Computed values

CuGa2Si2As5 (P1)
functional: HSE06 hybrid DFT
cell volume per atom: 21.5 Å³ per atom

YSb2Te (Cmcm)
functional: r2SCAN meta-GGA
cell volume per atom: 30.0 Å³ per atom

Na2SrSnSe4 (Fmm2)
functional: r2SCAN+rVV10
cell volume per atom: 26.0 Å³ per atom

Yb2Ga (Pnma)
functional: r2SCAN meta-GGA
cell volume per atom: 25.9 Å³ per atom